Computed values

Within r2SCAN molecular dynamics, the Al primary knock-on atom (PKA) in AlSb (No. 216) (144-atom simulation box at 0 K, individual trajectory at recoil energy 15.7 eV, 4 bonded Sb neighbours, impulse along [1 1 0.17] at 28° to the direction towards one of them, Al atom 4.3 Å forward along the recoil axis and 0.5 Å off it) is found to have a distance of the struck atom from its site (at 404.86 fs) of 5.66 Å, a distance of the struck atom from its site (at 609.39 fs) of 5.01 Å, a distance of the struck atom from its site (at 914.48 fs) of 3.89 Å and a distance of the struck atom from its site (at 1365.79 fs) of 3.80 Å.
Within r2SCAN molecular dynamics, the O primary knock-on atom (PKA) in InGaZnO₄ (layered, Ga/Zn ordering, b < a < c, PKA with 3 In and 1 Zn nearest neighbours, 182 atoms at 0 K, fired roughly 3° away from [100], 60° from the closest bond, track passing 0.9 Å from the In atom 3.9 Å ahead, one simulation of a 14.3 eV kick) is found to have a distance of the struck atom from its site (at 28.7 fs) of 2.73 Å, a distance of the struck atom from its site (at 42.06 fs) of 3.26 Å, a distance of the struck atom from its site (at 61.83 fs) of 3.68 Å, a distance of the struck atom from its site (at 95.12 fs) of 4.25 Å, a distance of the struck atom from its site (at 140.12 fs) of 4.00 Å and a distance of the struck atom from its site (at 207.62 fs) of 3.84 Å.